First-principles data

Calculations on the Mo monomer on Cu(100) with a quarter of the first-layer atoms replaced by In with r²SCAN+rVV10 (remark: this method missed its lab check on metal adatoms; functionals disagree on its spin; the added element's arrangement is assumed; one such structure, met by chance) yield an Ead from the free atom, after surface incorporation or rearrangement of -3.462 eV.